Simulation summary

## Fe-Co-Ni compound Fe₂Co₂Ni₅ (space group #12)
r2SCAN results
mean Bader basin volume (Fe): 10.4 Å³
mean Bader basin volume (Co): 10.9 Å³
mean Bader basin volume (Ni): 11.1 Å³